Simulation summary

formula & system & method & remark & layer-resolved density of states at E$_F$ for cation layer 7 [per eV per cation] & layer-resolved density of states at E$_F$ for cation layer 8 [per eV per cation] \\
\hline
short-circuited MoN/wz-Al$_{0.86}$Sc$_{0.14}$N/MoN heterostructure (Mo-terminated electrodes, all layers (0001)-oriented) & 8-cation-plane film, minority cations ordered in zigzag chains, NiAs-prototype MoN strained to the film's in-plane lattice, idealized abrupt single-domain geometry, layer index increasing along P & r2SCAN+rVV10 & not checked against measurements & 0.011 & 0.041 \\